Simulation summary

Within HSE06-D3(BJ)//r2SCAN+rVV10, the reaction PH3(g) → PH2* + H* (dissociative adsorption) at the two atoms of one dimer (bare Si and bare Si) on otherwise H-covered Si(001) with a (2×1) reconstruction (2.36 nm² supercell) (remark: not checked against measurements) is found to have a reactant adsorption energy (negative if bound) of -1.23 eV and an E(product) − E(separated reactants) of -2.55 eV.

Within HSE06-D3(BJ)//r2SCAN+rVV10 with a ωB97M-V cluster correction, the etch step (*O)2SiF2 + CHF3(g) → (*O)SiF3 + *OCHF2 (CHF3 breaking the Si-O back bond) on α-quartz SiO2(0001) with 9.7 geminal silanols per nm² (1.44 nm² cell) (remark: not checked against measurements) is found to have an E_ads of the reactant (negative if bound) of -0.29 eV and an energy change on forming the product from the separated reactants of 1.59 eV.